Computed values

Task: estimate the r2SCAN result for tetragonal LaZn3In intermetallic (space group I4mm).
Answer: elastic constant C33 96.91 GPa, elastic constant C44 31.14 GPa, Poisson's ratio (Hill average) 0.300, longitudinal speed of sound in a polycrystal 4.029 km/s, transverse speed of sound in a polycrystal 2.153 km/s and elastic Debye temperature 258.7 K

Q: What does PBEsol give for CaPdGeSi2 (space group I4mm)?
A: The elastic constant C33 is 148.2 GPa, the elastic constant C44 is 41.61 GPa, the Poisson's ratio (Hill average) is 0.344, the longitudinal speed of sound in a polycrystal is 5.225 km/s, the transverse speed of sound in a polycrystal is 2.545 km/s and the elastic Debye temperature is 324.4 K.